compound & space group & case & theory & remark & result \\
\hline
CdGa4As4Se & Cm & on the lattice of CdGa4P4Se & DFT (r2SCAN) & - & harmonic average of the effective mass of holes over crystal directions 0.171 m₀ \\
C$_{16}$H$_{4}$F$_{6}$P$_{2}$Te$_{2}$ & P-1, No. 2 & - & vdW-DF & - & harmonic average of the effective mass of holes over crystal directions 1.644 m₀ \\
CsAsH & C2/m & - & DFT (PBEsol) & - & harmonic average of the effective mass of holes over crystal directions 0.445 m₀; modulus of rigidity (Hill average) 6.52 GPa; Hill-averaged Young's modulus 16.41 GPa; ν (Hill average) 0.258; aggregate compressional wave velocity V$_{P}$ 2.179 km s⁻¹ \\
C$_{6}$H$_{2}$B$_{2}$Cl$_{2}$O$_{4}$ & P-1, No. 2 & at p = 1 GPa & DFT-LDA & doubtful & harmonic average of the effective mass of holes over crystal directions 1.400 m₀ \\
Y$_{2}$InGaC$_{2}$O$_{2}$ & P3m1, No. 156 & - & HLE17 & - & harmonic average of the effective mass of holes over crystal directions 0.644 m₀ \\
C$_{6}$H$_{16}$O$_{14}$ & P-1, No. 2 & at p = 8 GPa & DFT (r2SCAN) & - & harmonic average of the effective mass of holes over crystal directions 1.804 m₀ \\
Al5PAs2Sb2 & I-4m2 & - & M11-L & - & harmonic average of the effective mass of holes over crystal directions 0.343 m₀ \\
C$_{4}$H$_{4}$Cl$_{2}$HgN$_{2}$ & C2/c, No. 15 & - & GLLB-SC & - & harmonic average of the effective mass of holes over crystal directions 1.941 m₀ \\
Mg$_{4}$Zn$_{3}$CdSe$_{8}$ & C2, No. 5 & - & DFT-LDA & - & harmonic average of the effective mass of holes over crystal directions 0.348 m₀ \\
C4HN5 & P21/c & - & r2SCAN+D3(BJ) & - & harmonic average of the effective mass of holes over crystal directions 5.339 m₀ \\
LuBiC$_{3}$N$_{6}$ & R3, No. 146 & biaxial ε$_{∥}$ = -2%, (0001) plane & DFT (PBEsol) & - & harmonic average of the effective mass of holes over crystal directions 1.600 m₀; total energy per atom referenced to zero strain 3.504 meV atom⁻¹; ⟨σ$_{∥}$⟩ (tension positive) -1.527 GPa \\
Li$_{2}$YScTe$_{4}$ & P-1, No. 2 & - & BLYP & doubtful: the gap is so narrow that the bands may be inverted & harmonic average of the effective mass of holes over crystal directions 0.281 m₀ \\
Sr$_{5}$Se$_{4}$Te & I4/m, No. 87 & - & DFT (r2SCAN) & - & harmonic average of the effective mass of holes over crystal directions 0.455 m₀; modulus of rigidity (Hill average) 27.95 GPa; Hill-averaged Young's modulus 68.70 GPa; elastic tensor component C$_{11}$ 90.74 GPa; elastic tensor component C$_{12}$ 22.13 GPa \\
In4Al2P5As & P3m1 & -0.8% biaxial strain in the (0001) plane & DFT (PBEsol) & - & harmonic average of the effective mass of holes over crystal directions 0.213 m₀; total energy per atom referenced to zero strain 1.399 meV atom⁻¹; ⟨σ$_{∥}$⟩ (tension positive) -1.166 GPa \\
monoclinic RbAsBr4 & C2, no. 5 & - & DFT (r2SCAN) & doubtful & harmonic average of the effective mass of holes over crystal directions 4.059 m₀ \\
In3Al2P2As3 & Imm2 & - & DFT (r2SCAN) & - & harmonic average of the effective mass of holes over crystal directions 0.205 m₀ \\
Sr$_{12}$Si$_{3}$GeO$_{4}$ & Pm, No. 6 & under uniaxial strain of +3% in the [001] direction, other dimensions fixed & DFT (r2SCAN) & - & harmonic average of the effective mass of holes over crystal directions 0.219 m₀; total energy per atom referenced to zero strain 5.524 meV atom⁻¹; uniaxial stress (+ tensile, − compressive) 2.276 GPa \\
CdCN$_{2}$ (cadmium carbodiimide) & R-3m, No. 166 & under biaxial strain of -2.4% in the (0001) plane, other dimensions fixed & DFT (r2SCAN) & doubtful & harmonic average of the effective mass of holes over crystal directions 0.810 m₀ \\
TiCl$_{2}$ (titanium(II) chloride) & Fmm2, No. 42 & - & OFR2 & doubtful & harmonic average of the effective mass of holes over crystal directions 0.889 m₀ \\
MgIn$_{2}$O$_{4}$ (magnesium indate) & Cmce, No. 64 & - & DFT (r2SCAN) & - & harmonic average of the effective mass of holes over crystal directions 0.691 m₀ \\
InGa$_{4}$P$_{2}$As$_{3}$ & Imm2, No. 44 & - & DFT (PBEsol) & - & harmonic average of the effective mass of holes over crystal directions 0.312 m₀ \\
YSeF (yttrium selenide fluoride) & P6$_{3}$/mmc, No. 194 & constrained to the YSF lattice & DFT (r2SCAN) & - & harmonic average of the effective mass of holes over crystal directions 0.465 m₀ \\
La2PbI2 & R-3m & +0.5% biaxial strain in the (001) plane & r2SCAN+D3(BJ) & - & harmonic average of the effective mass of holes over crystal directions 0.661 m₀; 50th-percentile optical transition energy 2.028 eV; total energy per atom referenced to zero strain 0.356 meV atom⁻¹; ⟨σ$_{∥}$⟩ (tension positive) 0.311 GPa \\
CsScMnI$_{6}$ & P312, No. 149 & - & DFT (PBEsol) & doubtful & harmonic average of the effective mass of holes over crystal directions 2.784 m₀ \\